DFT results

compound; symmetry; case; theory; remark; result
c-BN; -; iron interstitial defect, 1E20 defects/cc, defect charge +2, free-carrier scattering off; HSE06 (partly with r²SCAN force constants) + T-matrix and Boltzmann transport; "the same calculation in r2SCAN missed its lab check on dopants that give free carriers; the defect's scattering is probably a little low; from a small supercell, whose images affect the defect strongly; rough, as a distortion around the defect is nearly unstable"; κ_L (300 K, massless defect, IFC perturbation only) 257 W/m·K
an isolated pair of neutral Li and Cd atoms; -; lowest electronic state found, relative to the separate atoms; scalar-relativistic PBE0; not checked against measurements; "interatomic potential at 0.1 Å 9664.1 eV; interatomic potential at 0.125 Å 6658.5 eV; interatomic potential at 0.15 Å 4837.1 eV; interatomic potential at 0.2 Å 2866.3 eV; interatomic potential at 0.25 Å 1854.3 eV; interatomic potential at 0.3 Å 1239.7 eV"
aqueous conversion of [Co(C3H2O4)2(H2O)2]²⁻ (octahedral, quartet, ligand bound by 4 carboxyl O) to [Co(C3H2O4)2]²⁻ (tetrahedral, quartet, ligand bound by 4 carboxyl O); -; "balanced by liquid water; ligand, in any protonation state: malonate"; PBE0-D3(BJ)/SMD//B3LYP-D4 with no outer waters; not checked against measurements; standard Gibbs energy change (ΔG°, 25 °C) -3.5 kJ mol⁻¹
amorphous In-Ga-O with In:Ga = 3:1; -; In atom (bonded to 5 O at 2.10 to 2.18 Å), non-defective cell, melt-quench realization 4; LAK on r²SCAN geometries; "such values missed their lab check, which had only other elements; a learned potential made the glass"; ¹¹⁵In quadrupole coupling C_Q (eQV_zz/h) 143 MHz
gaseous BiS⁺; -; singlet, cation of: bismuth monosulfide; ωB97X-D3(BJ); -; interatomic distance d(Bi-S) 2.187 Å
pair of neutral P and Kr atoms in vacuum; -; pair energy minus the sum of the isolated-atom energies, lowest state found; scalar-relativistic PBE0; not checked against measurements; "interatomic potential at 3 Å 0.234 eV; interatomic potential at 3.25 Å 0.099 eV; interatomic potential at 3.5 Å 0.038 eV"
beta-Si3N4; -; rhenium-on-silicon substitution; DD-RSH-CAM; "spin-orbit coupling matters here, and is left out; less sure for a partly filled d or f shell; an unsure finite-size correction; the carriers may be the host's own; a charge may not be stable"; "(4-/5-) defect level above the top of the valence band 6.37 eV; (4-/5-) defect level below the bottom of the conduction band 0.51 eV"
Cu3AsS4; P-43m; crystal structure from r2SCAN; r²SCAN + Boltzmann transport with a constant mean free path; "this method missed its lab check; the mean Hall coefficient's sign depends on the scattering that is assumed"; 295 K ordinary Hall coeff. (low field, − for electrons, + for holes) 9.97 ×10⁻¹⁰ m³/C
Zn(C2H5)(acac)* → Zn(C2H5)* + acac* on Ru(0001); -; acac: acetylacetonate; r²SCAN+rVV10//rev-vdW-DF2; the same calculation in rev-vdW-DF2 missed its lab check; "activation energy (E_a) relative to the adsorbed reactant state 0.21 eV; apparent activation energy relative to the gas-phase reactant -3.03 eV"
diamond-cubic Ge; -; oxygen–oxygen defect pair (O_i–O_i), at the measured lattice, charge 0, Cs symmetry, local vibrational mode: the highest of 4, shared by the defect's O and O; DFT-r2SCAN; -; "wave number within the harmonic approximation 807 cm-1; harmonic vibrational frequency (64-site supercell, single k-point) 795 cm-1; harmonic mode frequency ω (¹⁸O/¹⁸O defect instead of ¹⁶O/¹⁶O) 765 cm-1"
Ru(C2H5)Cl(CO)3 adspecies on the Al termination of RuAl(100); -; -; optB88-vdW//rev-vdW-DF2; "the same calculation in rev-vdW-DF2 missed its lab check; some starts fell apart, so it may be short-lived"; formation energy w.r.t. Ru(s) + CH4(g) + H2O(g) + HCl(g) + H2(g) 3.77 eV
the gas-phase dissociative ionization e⁻ + Hdmamp → dmamp⁺ (rearranged) + H + 2 e⁻; -; parent molecule: 1-dimethylamino-2-methyl-2-propanol, dmamp: 1-dimethylamino-2-methyl-2-propoxyl radical; ωB97M-V//ωB97X-D3(BJ); -; E_th (thermochemical, 0 K) 9.10 eV
[Ni(C5H7O2)(H2O)4]⁺(aq) = [Ni(C5H7O2)(OH)(H2O)3](aq) + H⁺(aq); -; ligand, in any protonation state: acetylacetonate; LC-ωPBE-D3(BJ)/SMD//B3LYP-D4 with no outer waters and a literature proton hydration energy; "the same calculation in ωB97M-V/SMD missed its lab check; the method's mean absolute error on like measurements is 4.1 log units"; pK_a at 25 °C 15.4
amorphous Al2O3 with 7.2 OH per nm²; -; "reaction O-H* + MoO2Cl2 → O-MoO2Cl* + HCl at a full inhibitor layer of HCOOH (bound by HCOOH + OH* → CHO2* + H2O; 4.5 per nm²), less one molecule per cell,, 1.11 nm² cell, gas at 10 Pa"; transition-state theory on ωB97M-V//r²SCAN+rVV10; "not checked against measurements; one patch of a glass that a learned potential made; the slab has a lower form; with estimated vibrations"; "Arrhenius activation energy of the gaseous product's desorption step, 400 °C 0.35 eV; base-10 logarithm of the product desorption rate constant in s⁻¹ at 400 °C 12.4"
YCuAs2; P4/nmm; r2SCAN structure; LAK; -; Fermi velocity averaged over the Fermi surface 11.9 ×10⁵ m/s
initially clean AlN(10-10) after adsorption of 13.0 H atoms per nm²; -; removal of one surface atom as NH3(g), 0.93 nm² slab cell; r²SCAN+rVV10; "not checked against measurements; an upper bound"; removal energy of the most easily removed site found, with surface species providing any ligands 6.06 eV
the gas-phase dissociative ionization e⁻ + ZnMe(NEtMe) → Zn(NEtMe) + CH3⁺ + 2 e⁻; -; -; CCSD(T)//ωB97X-D3(BJ); not checked against measurements; E_th (thermochemical, 0 K) 13.15 eV
Cl substituting for Co at the coincidence interface of B20 CoSi(001) with two sheets of graphene; -; substituting on the most open Co site, one solute atom per 0.77 nm², matched at 4:15 surface cells, rotated by 15°, graphene strained by 0.8% and -3%; r²SCAN+rVV10; "not checked against measurements; an idealized interface, with no sites tried inside the graphene; may not be fully relaxed; the host has moments that may be an artifact; the interface was relaxed in a higher electronic state; the solute relaxes over 1 Å off that site"; solute binding energy relative to a substitutional site in bulk CoSi, negative if bound -6.12 eV
CH3CH2CH3(a) → CH3CH2CH2(a) + H(a) on the Ir(211) facet; -; -; rev-vdW-DF2; not checked against measurements; ΔE_rxn (species adsorbed separately) -0.77 eV
Ru(C6H4F3S)(C5H5) in the solid state; -; molecular crystal, SG P-1, 2 f.u./primitive cell; r²SCAN+rVV10//rev-vdW-DF2; the same calculation in rev-vdW-DF2 missed its lab check on differences between like compounds; "electronic sublimation energy (no vibrational corrections) 103.6 kJ mol⁻¹; ΔH_sub(298 K) 97.9 kJ mol⁻¹"
dissociative electron attachment to gas-phase IrOI2 yielding O⁻ and IrI2; -; -; ωB97M-V//ωB97X-D3(BJ); "not checked against measurements; unsure, as CCSD(T) disagrees"; E_th (thermochemical, 0 K) 2.66 eV
gas-phase dissociative ionization e⁻ + Sn(acac) → Sn⁺ + acac + 2 e⁻; -; acac: acetylacetonato; PBE0-D3(BJ)//ωB97X-D3(BJ); not checked against measurements; E_th (thermochemical, 0 K) 10.70 eV
gas-phase reaction IrCp(chd) + NH3 → Ir(NH2)(chd) + CpH; -; chd: 1,3-cyclohexadiene; transition-state theory on ωB97M-V//PBE0-D3(BJ); "not checked against measurements; the saddle lies below the separated products; the barrier from the reactants' complex may be much higher"; "log10 of the effective first-order rate constant in s⁻¹ for 100 Pa of coreactant at 200 °C -17.3; log10 of the effective first-order rate constant in s⁻¹ for 100 Pa of coreactant at 300 °C -13.9; log10 of the effective first-order rate constant in s⁻¹ for 100 Pa of coreactant at 400 °C -11.5"
isolated germanium adatom on an unsupported 2H-WSe2 monolayer; -; -; DFT-HSE06; such values missed their lab check; "(2+/+) defect level above the top of the valence band -0.07 eV; (2+/+) defect level below the bottom of the conduction band 2.14 eV; charge-state transition energy E(+2/+1) on the absolute vacuum scale -5.54 eV; (+/0) defect level above the top of the valence band 0.64 eV; (+/0) defect level below the bottom of the conduction band 1.44 eV; charge-state transition energy E(+1/0) on the absolute vacuum scale -4.84 eV"
Si; Fd-3m; interstitial Fe at the extrinsic stacking fault on (111), charge 0; r²SCAN (VASP); not checked against measurements; minimum segregation energy over sites in or beside the fault (negative for attraction) -0.003 eV
amorphous oxide with a metal composition of In:Ga:Zn = 1:1:2; -; O atom (bonded to 1 In and 3 Zn at 1.96 to 2.22 Å), non-defective cell, melt-quench realization 1; DFT-r2SCAN; "such values missed their lab check; a learned potential made the glass"; "nuclear quadrupole coupling constant C_Q of ¹⁷O -2.26 MHz; asymmetry parameter η of the electric field gradient tensor 0.83"
HF-mediated Si–N bond breaking with H3O⁺ participation in the SiF3-NHSiH3 cluster model of SiN_x in aqueous media; -; associative alternative to the most favorable pathway found, 1 M etchant as a preformed complex, 3 added explicit waters; ωB97M-V/C-PCM//B3LYP-D4; "this method missed its lab check; rough, as a constrained structure stands in for a saddle; the vibrations don't confirm a saddle; a structure keeps a stray imaginary mode; ωB97M-V's Si-N barriers are far below those from measured etch rates"; ΔG‡ at 25 °C (maximum rise in G from the reactants or any prior minimum) 74.2 kJ mol⁻¹
alpha-GaN; -; phosphorus-on-gallium substitution, charge +2, C3v symmetry, local vibrational mode: the 2nd highest of 5, mainly a stretch of N-P, degenerate; HSE06 at r²SCAN's lattice; -; wave number within the harmonic approximation 812 cm-1
amorphous InGaZnO4 with a low mass density of 5.53 g cm⁻³; -; "H atom (neighbours Ga at 1.55 Å (which has 3 O); nearest O at 2.68 and 2.81 Å) at an O vacancy holding one H (charge +1; as H on metal; the missing O was bonded to 3 In and 1 Ga; nearest metals Ga at 1.9 Å, In at 2.5 Å, In at 2.5 Å, In at 2.6 Å and Ga at 3.3 Å)"; HSE06 on r²SCAN geometries; "such values missed their lab check, which had only other elements; a learned potential made the glass"; "²H quadrupolar coupling constant (C_Q) 0.083 MHz; asymmetry parameter η of the electric field gradient tensor 0.05"
the gas-phase reaction Hf(CH3)2Cp2 + cyclo[NHSiH2NHSiH2] → Hf(cyclo[NSiH2NHSiH2])(CH3)2Cp + CpH; -; "second reactant: a molecular model of a silazane ring of two Si; surface modeled: silicon nitride"; PW6B95-D3(BJ)//ωB97X-D3(BJ); "not checked against measurements; a structure keeps a stray imaginary mode"; ΔH_r(T = 298 K) 67.0 kJ mol⁻¹
gas-phase dissociative ionization e⁻ + ZnMe(SiH3) → Zn(SiH3) + CH3⁺ + 2 e⁻; -; -; r²SCAN-D4//ωB97X-D3(BJ); not checked against measurements; E_th (thermochemical, 0 K) 12.97 eV
aqueous conversion of [Sc(C4H4O6)(H2O)4]⁺ (pentagonal bipyramidal, singlet, ligand bound by 1 alcohol OH and 2 carboxyl O, protonated at alcohol O and coordinated alcohol O) to [Sc(C4H4O6)(H2O)3]⁺ (octahedral, singlet, ligand bound by 1 alcohol OH and 2 carboxyl O, protonated at alcohol O and coordinated alcohol O); -; "balanced by liquid water; ligand, in any protonation state: L-tartrate"; LC-ωPBE-D3(BJ)/SMD//B3LYP-D4 with no outer waters; not checked against measurements; standard Gibbs energy change (ΔG°, 25 °C) 6.4 kJ mol⁻¹